Simulation summary

r²SCAN run on tetragonal Ga1 Pt5 Sc1 in P4/mmm finished: unscreened plasma energy of free electrons = 4.78 eV, least unscreened plasma energy over polarisations = 3.93 eV, lowest plasmon = 20.72 eV, sunlight absorbed by an opaque piece = 41 %, daylight through a 10 nm film = 13 %, width of hyperbolic range = 0.00 eV
r²SCAN run on triclinic Nb1 Pd1 V1 in P-1 finished: unscreened plasma energy of free electrons = 4.46 eV, least unscreened plasma energy over polarisations = 3.79 eV, lowest plasmon = 11.08 eV, plasmonic quality −ε1/ε2 at 633 nm = 0.11, sunlight absorbed by an opaque piece = 34 %, daylight through a 10 nm film = 15 %